Simulation summary

When perovskite dysprosium orthogallate is calculated with HSE06 (remark: 4f levels left out), the theoretical energy band gap is 5.80 eV.
We ran r²SCAN+rVV10 on VSb2I2 (space group R-3m, #166) and found that its formation energy is -0.48 eV/atom.
We ran r2SCAN on PaPt5Si (space group P4/mmm, #123) and found that its mass per unit volume is 17.31 g cm⁻³, its E_compound − E_competing phases is 28 meV per atom, its crystal binding energy relative to isolated atoms is 6.56 eV/atom and its DOS at the Fermi level is 0.52 per eV per atom.
When the (001) surface of Cr5Ge3 (space group Cc) (slab: large) is calculated with r2SCAN, the meta-GGA (r2SCAN) adsorption energy for *H is -0.55 eV, the meta-GGA (r2SCAN) adsorption energy for *N is -0.76 eV and the E_ads(H) − E_ads(N) (r2SCAN) is 0.21 eV.
When CaY4N4 (space group P2/m, #10) is calculated with PBEsol (remark: the magnetic order is undecided), the net spin moment is 0.06 μB per atom.
We ran HSE06 on BeSnP2 (space group Pna21) and found that its theoretical energy band gap is 1.49 eV.
We ran r2SCAN on Ba9Sn4O17 (space group I-4) and found that its atomic volume is 16.8 A^3/atom.
We ran r2SCAN on Nb6In3C4 (space group P-6m2, #187) and found that its Young's modulus is 263 GPa.